DFT results

InCu2Sn4 in R-3m by PBEsol → electronic DOS in a window of about ±0.2 eV centered on the Fermi energy 0.383 states/eV per atom
V2Nb2CN3 in P4mm, on the lattice of Ti2Nb2CN3 by BLYP → electronic DOS in a window of about ±0.2 eV centered on the Fermi energy 0.794 states/eV per atom
Ge6SiC in P3m1, -0.75% biaxial strain in the (0001) plane by r2SCAN → electronic DOS in a window of about ±0.2 eV centered on the Fermi energy 0.061 states/eV per atom, energy relative to the unstrained structure 1.417 meV atom⁻¹, average in-plane normal stress (+ tensile, − compressive) -1.553 GPa
Ir2InGa in P4/mmm by r2SCAN → electronic DOS in a window of about ±0.2 eV centered on the Fermi energy 0.293 states/eV per atom
Al3B2NAs4 in R3m by HSE06 → electronic DOS in a window of about ±0.2 eV centered on the Fermi energy 0.023 states/eV per atom
Ta4ZnC2P in P-6m2 by PBEsol → electronic DOS in a window of about ±0.2 eV centered on the Fermi energy 0.326 states/eV per atom, arithmetic mean of the Voigt and Reuss shear moduli 134.0 GPa, Young's modulus (Voigt–Reuss–Hill average) 331.6 GPa, elastic constant C11 381.6 GPa, elastic constant C12 109.4 GPa, elastic constant C13 146.7 GPa
Zr4Cu in I4/mmm, on the lattice of Zr4Ag by LDA → electronic DOS in a window of about ±0.2 eV centered on the Fermi energy 1.012 states/eV per atom
alpha-TiPt by SG4 → electronic DOS in a window of about ±0.2 eV centered on the Fermi energy 0.980 states/eV per atom, average v_F 3.351 10⁵ m/s
MnRu3Ga2 in P-3m1 by LDA → electronic DOS in a window of about ±0.2 eV centered on the Fermi energy 0.590 states/eV per atom, electron spin polarization in an energy window around E_F 14.43 %, largest single-site spin moment (m_max) 2.416 μB
RuPtO4 in Cmmm, at 4 GPa by WC → electronic DOS in a window of about ±0.2 eV centered on the Fermi energy 0.619 states/eV per atom
CSi3 in P-6m2, +0.75% biaxial strain in the (0001) plane by GFN1-xTB (tight binding) → electronic DOS in a window of about ±0.2 eV centered on the Fermi energy 0.075 states/eV per atom, energy relative to the unstrained structure 1.085 meV atom⁻¹, average in-plane normal stress (+ tensile, − compressive) 1.613 GPa
MgLu3Y2 in P4/mmm by PBEsol+SOC → electronic DOS in a window of about ±0.2 eV centered on the Fermi energy 1.308 states/eV per atom
ScZn2Ga in P4/mmm by HSE06 → electronic DOS in a window of about ±0.2 eV centered on the Fermi energy 0.455 states/eV per atom, average v_F 7.088 10⁵ m/s
Ti3MgC in Pm-3m, on the lattice of Ti3AlC by optB88-vdW → electronic DOS in a window of about ±0.2 eV centered on the Fermi energy 0.578 states/eV per atom
IrRh in P-6m2 by HISS → electronic DOS in a window of about ±0.2 eV centered on the Fermi energy 1.077 states/eV per atom, average v_F 5.387 10⁵ m/s
Pt5Au in P4/mmm, +2.4% biaxial strain in the (001) plane, other dimensions held by r2SCAN+SOC → electronic DOS in a window of about ±0.2 eV centered on the Fermi energy 1.285 states/eV per atom, energy relative to the unstrained structure 26.96 meV atom⁻¹, average in-plane normal stress (+ tensile, − compressive) 10.65 GPa